Computed values

Q: What does LDA on r2SCAN+rVV10 geometries give for a slab model of the orthorhombic Pca21 Hf0.5Zr0.5O2 (001) surface (free-standing, 4 cation layers) (bulk P ∥ c, alternating Hf/Zr planes, unpassivated, faces labeled by P as cut) (remark: not checked against measurements; the film left that phase as it relaxed, and what it became depends on the search)?
A: The slab energy in excess of the bulk crystal divided by the total area of both surfaces is 1.763 J/m², the relative energy with the bulk monoclinic (P21/c) phase set to zero is 771.5 meV per cation and the vacuum level (VL) offset of the +P face with respect to the −P face is 0.00 eV.

Task: estimate the one-shot HSE06 on r2SCAN+rVV10 orbitals and geometries result for a slab model of the orthorhombic Pca21 HfO2 (111) surface (free-standing, 2 cation layers) (bulk polarization along c, 1×2 supercell, transfer of 1 O²⁻ per 90 Å² cell to the positive termination from the negative one, polarity assigned as cleaved) (remark: not checked against measurements; the film left that phase as it relaxed, and what it became depends on the search).
Answer: slab energy in excess of the bulk crystal divided by the total area of both surfaces 1.187 J/m², relative energy with the bulk monoclinic (P21/c) phase set to zero 903.9 meV per cation and energy change ΔE on adding charges to the faces of the bare film, per pair (negative if exothermic) -0.472 eV

Q: What does one-shot HSE06 on r2SCAN+rVV10 orbitals and geometries give for a free-standing (-101) film of 3 cation layers cut from monoclinic (P21/c) ZrO2 (bare) (remark: not checked against measurements; the film left that phase as it relaxed, and what it became depends on the search)?
A: The slab energy in excess of the bulk crystal divided by the total area of both surfaces is 1.175 J/m² and the relative energy with the bulk monoclinic (P21/c) phase set to zero is 865.2 meV per cation.